DFT results

Formula	Symmetry	Functional	Density [g/cm³]	Energy above competing phases [meV/atom]
Rb7V2Cl11	C2/m	r²SCAN+U	3.10	45